According to HSE06 on r2SCAN geometries, 4H-SiC (P63mc) with O on 1.56% of the Si sites (7.6×10²⁰ cm⁻³) (periodic array of neutral dopants, site beside 4 C (hexagonal), at the undoped r2SCAN lattice, site symmetry m, no spin-orbit coupling) (remark: not checked against measurements; another form is close in energy, and other methods may prefer it; other states lie between the host-like edges) has a computed bandgap shift upon doping, measured between the host-like band edges of 0.015 eV and a computed occupied–unoccupied gap of the doped cell on the sampled k-grid of 1.578 eV.
At the TASK on r2SCAN geometries level, substitutionally Al-doped w-CdS (P6₃mc), Al_Cd at 2.78% site fraction of the Cd sublattice, 5.5×10²⁰ cm⁻³ (periodic array of neutral dopants, at the undoped r2SCAN+rVV10 lattice, no spin-orbit coupling) (remark: the same calculation in HSE06 missed its lab check) shows a computed bandgap shift upon doping, measured between the host-like band edges of -0.045 eV.
At the r²SCAN level, GaP (F-43m) at a substitutional Sn doping level of 3.9×10²⁰ cm⁻³ (Ga-site dopant fraction x = 1.56%) (periodic array of neutral dopants, at the undoped r2SCAN lattice, no spin-orbit coupling) (remark: the same calculation in HSE06 missed its lab check) shows a computed bandgap shift upon doping, measured between the host-like band edges of -0.028 eV.